F17Mn12O7 [P1] by HSE → calculated energy gap 1.53 eV